Simulation summary

Compound	Space group	Theory	Remark	Result
Fe2CoNiPd4P4	I-42m	HSE06 hybrid DFT	-	electronic density of states near the Fermi level (within about 0.4 eV) 0.225 states/eV per atom; polycrystalline shear modulus in the Voigt-Reuss-Hill approximation 78.76 GPa; isotropic Young's modulus in the Voigt–Reuss–Hill (VRH) scheme 209.4 GPa; maximum zone-centre phonon frequency ω_max of the modelled cell 467.1 1/cm; alloy formation enthalpy from the P-4m2 parent compounds FeCoPd2P2 and FeNiPd2P2 -11.32 meV/atom; ν (Hill average) 0.329
In3Au6BiSb2	P1	HSE06 hybrid DFT	-	electronic density of states near the Fermi level (within about 0.4 eV) 0.325 states/eV per atom; alloy formation enthalpy from the Pm parent compounds InAu2Sb and InAu2Bi 2.298 meV/atom
B27-titanium monoboride	-	SG4	-	electronic density of states near the Fermi level (within about 0.4 eV) 0.536 states/eV per atom
Nb6CuAg3	Amm2	AM05	-	electronic density of states near the Fermi level (within about 0.4 eV) 0.639 states/eV per atom
ordered Ta0.75Nb0.25AsSe	Pm	HSE06 hybrid DFT	-	electronic density of states near the Fermi level (within about 0.4 eV) 0.375 states/eV per atom
WSe3	Imma	DFT (PBEsol)	-	electronic density of states near the Fermi level (within about 0.4 eV) 0.536 states/eV per atom; maximum zone-centre phonon frequency ω_max of the modelled cell 294.1 1/cm
Ca2Cu2Ga	C2/m	DFT-LDA	-	electronic density of states near the Fermi level (within about 0.4 eV) 0.529 states/eV per atom
Sr3Hf2TiPt6	Cmmm	OFR2	-	electronic density of states near the Fermi level (within about 0.4 eV) 0.576 states/eV per atom; alloy formation enthalpy from the P4/mmm parent compounds SrHfPt2 and SrTiPt2 3.543 meV/atom
ordered Ti3Mo0.5W0.5Co2	I4/mmm	MS-B86bl	-	electronic density of states near the Fermi level (within about 0.4 eV) 0.905 states/eV per atom; alloy formation enthalpy from the P4/mmm parent compounds Ti3WCo2 and Ti3MoCo2 1.063 meV/atom
EuGe2-type barium disilicide	-	rSCAN	-	electronic density of states near the Fermi level (within about 0.4 eV) 0.298 states/eV per atom
SrCaRh3Mg	R3m	rev-vdW-DF2	doubtful: the average over energy may be far from the value at the Fermi level itself, and can even change the other way	electronic density of states near the Fermi level (within about 0.4 eV) 0.932 states/eV per atom
HfPt4Se9Te	P3m1	HSE06+D3(BJ)	-	electronic density of states near the Fermi level (within about 0.4 eV) 0.141 states/eV per atom
ordered WTaSi3.5Ge0.5	I4mm	DFT (PBEsol)	-	electronic density of states near the Fermi level (within about 0.4 eV) 0.229 states/eV per atom; polycrystalline shear modulus in the Voigt-Reuss-Hill approximation 174.0 GPa; isotropic Young's modulus in the Voigt–Reuss–Hill (VRH) scheme 408.0 GPa; single-crystal elastic constant C11 453.0 GPa; single-crystal elastic constant C12 39.73 GPa; single-crystal elastic constant C13 103.0 GPa
MnPtNi2	C2/m	WC	-	electronic density of states near the Fermi level (within about 0.4 eV) 1.076 states/eV per atom; spin polarization around the Fermi energy 14.79 %; maximum local spin moment 3.352 Bohr magnetons
YSc3Al4Ge4	Cm	HSE06 hybrid DFT	-	electronic density of states near the Fermi level (within about 0.4 eV) 0.263 states/eV per atom
BaLaZn3In	P3m1	r2SCAN meta-GGA	-	electronic density of states near the Fermi level (within about 0.4 eV) 0.668 states/eV per atom; maximum zone-centre phonon frequency ω_max of the modelled cell 165.7 1/cm